According to r²SCAN+rVV10 with HSE06 band edges, Cmcm Sr3Sn2O7(100) on Pbca PdSe2(001) has a ΔE_v (Sr3Sn2O7 relative to PdSe2) of -1.58 eV.
According to r²SCAN with hybrid band edges, Nd2Zr2O7 on top of 4H-SiC (remark: a learned potential made the glass; 4f levels left out) has a VBO (barrier for holes) of 2.079 eV.
At the r²SCAN with HSE06 band edges level, Zr/ZnTe(110) (remark: this method failed a lab check: a barrier's change between two contacts on one III–V crystal; this method failed a lab check: a barrier's change between two nitrides or other such compounds on Si or Ge) shows an n-SBH of 0.84 eV and a p-SBH of 1.12 eV.
According to r²SCAN+rVV10, a film of cubic Bi4Si3O12(100) on 4H SiC(11-20) has an interfacial work of separation of 1.40 J/m², a shortest interatomic distance across the interface of 1.65 angstrom and an interface dipole Δ of -0.94 eV.
According to r²SCAN+rVV10 with HSE06 band edges, a film of cubic AlP(111)A on hexagonal ZnS(0001)B [4H polytype] has a ΔE_v (AlP relative to ZnS) of 0.34 eV and a ΔE_c (AlP relative to ZnS) of -0.84 eV.
According to r²SCAN+rVV10, P42/mnm IrO2(110) on Pnma NiSi(111) has an interfacial work of separation of 3.05 J/m², a shortest interatomic distance across the interface of 1.64 angstrom and a junction contact potential of 1.18 eV.
At the r²SCAN+rVV10 level, lithiophosphate-type Li3PO4(110) with a Fe(110) overlayer (remark: this method failed a lab check: a work of adhesion's change between two substrates) shows an interfacial work of separation of 0.60 J/m², a metal–substrate work of adhesion W_a (not exceeding 2σ_metal) of 0.60 J/m² and an equilibrium contact angle of 142 °.
At the r²SCAN with HSE06 band edges level, Ir2Si/4H-SiC(0001) (remark: this method failed its lab check) shows an n-SBH of 1.86 eV and a p-SBH of 1.28 eV.
According to r2SCAN, Te-for-P substitution at the Au/InP interface, Au(001) on InP(001) (1.43×10¹⁴ per cm²) (remark: the Fermi level reaches a band edge; a lone dopant may differ; an idealized interface; this method failed its lab check on Si and Ge) has a change in n-type Schottky barrier height (doped − undoped) of -0.32 eV.
According to r²SCAN+rVV10 with HSE06 band edges, a film of tetragonal CdZnTe2(100) [zincblende (110)] on hexagonal Na3As(0001) has a ΔE_v (CdZnTe2 relative to Na3As) of -0.80 eV and a ΔE_c (CdZnTe2 relative to Na3As) of 0.01 eV.
At the HSE06 level, Zr substituting for Ti at the C49-TiSi2(021)/Si(110) interface (1.19×10¹⁴ per cm²) (remark: the contact is strongly strained; an idealized interface; the same calculation in r2SCAN failed its lab check) shows an E_seg (bulk C49-TiSi2 → interface) of -0.63 eV.
According to HSE06+SOC, the Zn0.125Mg0.875Se0.5625Te0.4375/CdSe heterojunction, strained to ZnTe (110) has a ΔE_c (CdSe relative to Zn0.125Mg0.875Se0.5625Te0.4375) of -1.244 eV, a ΔE_v (Zn0.125Mg0.875Se0.5625Te0.4375 relative to CdSe) of -0.104 eV, a calculated band gap E_g of Zn0.125Mg0.875Se0.5625Te0.4375 of 2.729 eV and a calculated band gap E_g of CdSe of 1.382 eV.
According to r²SCAN with HSE06 band edges, Rh/CdTe(110) (remark: this method failed a lab check: a barrier's change between two contacts on one III–V crystal; this method failed a lab check: a barrier's change between two nitrides or other such compounds on Si or Ge) has an n-SBH of 0.03 eV and a p-SBH of 1.22 eV.
At the r²SCAN+rVV10 level, a film of orthorhombic Zr3AlN(001) on orthorhombic ScGe2(021) shows an interfacial work of separation of 2.70 J/m², a shortest interatomic distance across the interface of 2.49 angstrom and a junction contact potential of -0.74 eV.
At the r²SCAN+rVV10 with HSE06 band edges level, rutile-type MgF2(100) with a Ta(110) overlayer shows an n-SBH of 2.62 eV.
At the r²SCAN+rVV10 level, a film of CsCl-type YAg(110) on cubic InSb(110) shows a shortest interatomic distance across the interface of 2.79 angstrom and an interface dipole Δ of -0.93 eV.